Simulation summary

r2SCAN+rVV10 with HSE06 band edges predicts that a tetragonal ZnSnAs<sub>2</sub>(110)/cubic Ge(110) junction (remark: not checked against measurements) has a barrier height for holes going from ZnSnAs<sub>2</sub> to Ge of -0.45 eV and a barrier height for electrons going from Ge to ZnSnAs<sub>2</sub> of -0.48 eV.
HSE06 predicts that a cubic InP(100)/tetragonal AlInAs<sub>2</sub>(001) [zincblende (100)] junction, fit 4 (remark: not checked against measurements) has a barrier height for holes going from InP to AlInAs<sub>2</sub> of -0.23 eV and a barrier height for electrons going from AlInAs<sub>2</sub> to InP of -0.25 eV.
r2SCAN+rVV10 gives a cubic GaSb(110)/tetragonal AgGaTe<sub>2</sub>(110) junction (remark: not checked against measurements) a barrier height for holes going from GaSb to AgGaTe<sub>2</sub> of 0.42 eV and a barrier height for electrons going from AgGaTe<sub>2</sub> to GaSb of 0.10 eV.
r2SCAN+rVV10 with HSE06 band edges predicts that an orthorhombic YF<sub>3</sub>(010)/tetragonal BaHfN<sub>2</sub>(001) junction has a barrier height for holes going from YF<sub>3</sub> to BaHfN<sub>2</sub> of -8.18 eV and a barrier height for electrons going from BaHfN<sub>2</sub> to YF<sub>3</sub> of -0.01 eV.